When Zn3HgSe4 in Cm, monoclinic is calculated with DFT-HSE06, the volume per atom is 24.7 Å³/atom.
When Hf3ZrP3O in Imma is calculated with MACE-MPA-0 (machine-learned potential), the volume per atom is 16.5 Å³/atom.
When CrTi2MoN4 in P3m1, trigonal is calculated with MACE-MPA-0 (machine-learned potential), the volume per atom is 9.5 Å³/atom.
We ran PET-MAD-S 1.6 (machine-learned potential) on ZrTi3V6Ir2 in R3m, rhombohedral and found that its volume per atom is 15.5 Å³/atom.